DFT results

compound  symmetry  theory  remark  energy of mixing from InGa3P3As and InAl3P3As in the Pm structure [meV/atom]
monoclinic AlAsGa2InP3  Pm  PBEsol+D3(BJ)  doubtful: it includes the strain energy of another functional's geometry  -1.849